{"compound": "substitutional Mn at the Ni site of the Si-terminated NiSi₂(111)/Ti-terminated TiN(111) coincident-site heterointerface", "system": "most stable site, one solute atom per 0.88 nm², matched at 7:12 surface cells, rotated by 10.9°, TiN strained by -2.8% and -2.8%", "method": "r²SCAN", "remark": "an idealized interface, with no sites tried inside the TiN", "distance from the Mn solute to the nearest Si atom [angstrom]": 2.28, "distance from the Mn solute to the nearest Ti atom [angstrom]": 3.08, "Bader charge of the manganese solute [e]": -0.45, "Hirshfeld magnetic moment on the Mn solute atom [μB]": 0.52, "Mn solute Voronoi volume [Å^3]": 11.7}